Calculated properties

Compound; System; Method; Greatest force pulling the SiH2 back [eV/Å]; Rise of the SiH2 at the greatest force [Å]; Angle of its flight from the normal (as the SiH2 comes clear) [degrees]; Kinetic energy of its lateral motion (as the SiH2 comes clear) [eV]; Kinetic energy of its rotation and vibration (as the SiH2 comes clear) [eV]; Kinetic energy of the slab (as the SiH2 comes clear) [eV]
Si0.5Ge0.5(100)(2×1) with one H at each end of every dimer, after taking up 1.6 × 10¹⁴ HCl/cm²; recoil ejection of SiH2 from the surface, kick along the outward normal to the group SiH2 as a whole, which has 1 Si-Si and 1 Si-Ge bonds to the surface and whose Si lies 1.87 Å below the highest atom, 1.22 nm² cell at 0 K, one trajectory after a recoil of 5.673 eV; r2SCAN molecular dynamics; 3.48; 0.96; 24; 0.02; 0.08; 0.50